First-principles data

| crystal | symmetry | case | method | remark | result |
|---|---|---|---|---|---|
| CaInF6 | Fm-3m | (001) in-plane biaxial strain of -3% | r2SCAN meta-GGA | doubtful | energy relative to the unstrained cell 20.02 meV/atom |
| Pd5Sn | Pmmn | - | OFR2 | - | density of states within about 0.4 eV of the Fermi level 0.747 states/eV per atom |